Within transition-state theory on optB88-vdW//r2SCAN+rVV10, the reaction O-H* + HfCp(NMe2)3 → O-Hf(C5H5)(NMe2)2* + HNMe2 (HfCp(NMe2)3 = (cyclopentadienyl)tris(dimethylamido)hafnium) at a full inhibitor layer of 1,2,4-triazole (bound by triazole + OH* → C2H2N3* + H2O; 3.4 per nm²) on amorphous SiO2 surface bearing 4.1 OH groups per nm² (10 Pa gas pressure, 1.45 nm² cell) (remark: not checked against measurements; a spectator ligand has slipped on or left its metal; from a constrained structure, not a true saddle; one patch of a glass that a learned potential made; the slab has a lower form; with estimated vibrations) is found to have a log10 of the net rate per site in s⁻¹ at 150 °C, ignoring competing reactions of -14.4, a log10 of the net rate per site in s⁻¹ at 250 °C, ignoring competing reactions of -12.6 and a log10 of the net rate per site in s⁻¹ at 350 °C, ignoring competing reactions of -11.4.